Computed values

Within SCAN+rVV10, Zr$_3$Ti$_6$CN$_2$ (C2/m) is found to have a DOS within ~0.4 eV of E$_F$ of 0.663 states/eV per atom.

Within HSE06, HfMoZrCN$_2$ (Cmcm) (at 16 GPa) is found to have a DOS within ~0.4 eV of E$_F$ of 0.425 states/eV per atom.

Mn$_2$FeGe$_3$ (Cmmm) was studied in HSE12, where its DOS within ~0.4 eV of E$_F$ equals 0.314 states/eV per atom, its spin polarisation near the Fermi level equals 4.07 % and its maximum local spin moment equals 3.648 μB.

Within SCAN, Zr3Ti2Ag (P4/mmm) is found to have a DOS within ~0.4 eV of E$_F$ of 1.089 states/eV per atom.